Simulation summary

An ordered monolayer of the alcohol C8H18O (R-OH → RO* + ½ H2, R = octyl) on bare Pt(111) substrate (3.75 molecules per nm², 1 per cell) was studied in optB88-vdW on rev-vdW-DF2 geometries (remark: not checked against measurements; noisy by about 0.05 eV), where its φ (uncoated substrate) equals 6.00 eV.